OV⁰ defect in cubic SiC with one carbon atom in a back position at a strain of (+1.2, +0.6, +1)%
functional: ΔSCF r2SCAN with Berry-phase dipoles
Stark dipole Δμ_z: -0.359 D

neutral OV center in 3C-SiC with three side C atoms under (−1.5, −1.5, +1)% strain
functional: ΔSCF r2SCAN with Berry-phase dipoles
Stark dipole Δμ_z: -0.878 D